DFT results

C12H8Cl2O9Pb2S2 (space group P-1, #2) was studied in HSE06 hybrid DFT, where its computed smallest direct gap equals 4.03 eV, its bandgap calculated with spin–orbit coupling (SOC) equals 3.80 eV and its computed direct band gap with SOC equals 3.80 eV.